Computed values

Formula, Symmetry, System, Theory, QTAIM charge of Si in the ground-state configuration [e], Magnetic moment of the silicon atom in the minimum-energy configuration [μB], Relaxation volume in the lowest-energy state [Å3], Nearest silicon-niobium separation in the lowest-energy state [angstrom], Nearest silicon-nitrogen separation in the lowest-energy state [angstrom]
NbN, P-6m2, "Si migration by the vacancy mechanism, on N's site, paired with a vacancy of N", r2SCAN, -0.68, 0.0, 11.8, 2.34, 2.93